Computed values

With PET-OMAD-S (machine-learned potential), we obtain for cesium silver bismuth iodide [Fm-3m, No. 225] a ΔHf of -1.00 eV per atom.
Calculations on Al3GaB2As6 [Cm, No. 8] with r2SCAN+rVV10 (remark: doubtful: it includes the strain energy of another functional's geometry) yield a ΔHf of -0.24 eV per atom.
Calculations on PtPdGeSi [Pmn21, No. 31] with r2SCAN (remark: doubtful: it includes the strain energy of another functional's geometry) yield a ΔHf of -0.53 eV per atom.
With PBE, we obtain for Ge3CSi6 [Cm, No. 8] a ΔHf of 0.18 eV per atom.
With PET-OMat-S+D3(BJ) (machine-learned potential), we obtain for InGaAlAs3 [P3m1] a ΔHf of -0.26 eV per atom.
Calculations on SnSi2CGe2 [P3m1, No. 156] with r2SCAN (remark: doubtful: it includes the strain energy of another functional's geometry) yield a ΔHf of 0.27 eV per atom.
Calculations on Zr2HfCaBa2O9 [Amm2, No. 38] with PBE yield a ΔHf of -3.28 eV per atom.
Calculations on ZnIr2Si2 [P-3m1, No. 164] with PBEsol (remark: doubtful: it includes the strain energy of another functional's geometry) yield a ΔHf of -0.43 eV per atom.
With LDA, we obtain for tungsten mononitride [P63mc, No. 186] (remark: doubtful: it includes the strain energy of another functional's geometry) a ΔHf of -0.42 eV per atom. Experiment gives WN (phase not stated) a formation enthalpy of -24 kJ/mol.
With SevenNet-0 (machine-learned potential), we obtain for HfTi2C3 [Immm] a ΔHf of -0.90 eV per atom.
With r2SCAN, we obtain for Ga7AlAs4Sb4 [Pm, No. 6] a ΔHf of -0.32 eV per atom.
Calculations on alpha-silicon nitride with SCAN (remark: doubtful: it includes the strain energy of another functional's geometry) yield a ΔHf of -1.34 eV per atom. Experiment gives it a formation enthalpy of -828.9 kJ/mol (α).
Calculations on CuCdSe2 [R3m, No. 160] with PBEsol yield a ΔHf of -0.26 eV per atom.
Calculations on TiZr2Hf3N6 [C2/m, No. 12] with MACE-MPA-0 (machine-learned potential) yield a ΔHf of -1.77 eV per atom.
Calculations on Nb4C5 [I4/m, No. 87] with PBE yield a ΔHf of -0.09 eV per atom.
Calculations on Al4Ru3Ni [Im-3m, No. 229] with PBEsol yield a ΔHf of -0.68 eV per atom.
With PBE+D3(BJ), we obtain for Sn2S3Se [C2/m] a ΔHf of -0.50 eV per atom.
Calculations on Zn3MgO4 [Pm, No. 6] with AM05 yield a ΔHf of -1.72 eV per atom.
Calculations on Rb2CaH4 [I4/mmm] with PET-MAD-S 1.6 (machine-learned potential) yield a ΔHf of -0.41 eV per atom.
With PBE+D3, we obtain for Al4AsPS3 [P-6m2, No. 187] a ΔHf of -0.50 eV per atom.
With BLYP, we obtain for Sb2STe2 [R3m, No. 160] (remark: doubtful: it includes the strain energy of another functional's geometry) a ΔHf of 0.01 eV per atom.
Calculations on MoWGeSi3 [Amm2, No. 38] with SevenNet-0 (machine-learned potential) yield a ΔHf of -0.38 eV per atom.
With PBEsol, we obtain for SiO2 [P6222] (remark: doubtful: it includes the strain energy of another functional's geometry) a ΔHf of -2.87 eV per atom. As measured, SiO2 (alpha quartz, P3121) has a formation enthalpy of -910.7 kJ/mol (single crystal, 298.15 K).
With SCAN, we obtain for Al2In4B2Sb3As5 [Amm2, No. 38] a ΔHf of -0.06 eV per atom.
With PBE, we obtain for BAs [Fmm2] (remark: doubtful: it includes the strain energy of another functional's geometry) a ΔHf of 0.37 eV per atom.
Calculations on TeO2 [P43212] with PBE+D3 (remark: doubtful: it includes the strain energy of another functional's geometry) yield a ΔHf of -1.07 eV per atom. Measurements on it find a formation enthalpy of -77.1 kcal/mol, or -1.11 eV/atom (298 K).
Calculations on bulk Janus 3R-MoSSe with r2SCAN (remark: doubtful: it includes the strain energy of another functional's geometry) yield a ΔHf of -0.86 eV per atom.
With r2SCAN, we obtain for Si3GeO8 [P2, No. 3] a ΔHf of -2.59 eV per atom.
Calculations on paraguanajuatite (bismuth selenide) with r2SCAN+D3(BJ) yield a ΔHf of -0.44 eV per atom. When it is measured, the formation enthalpy is -33.5 kcal/mol, or -0.291 eV/atom (298 K, high-temperature calorimetry).
With PET-OMat-S (machine-learned potential), we obtain for Zn5S3Se2 [Cm, No. 8] a ΔHf of -0.77 eV per atom.
With r2SCAN, we obtain for LaThZn [Ima2] a ΔHf of -0.14 eV per atom.
Calculations on Sn2Cd3Ag3 [Pmm2, No. 25] with RPBE (remark: doubtful: it includes the strain energy of another functional's geometry) yield a ΔHf of 0.09 eV per atom.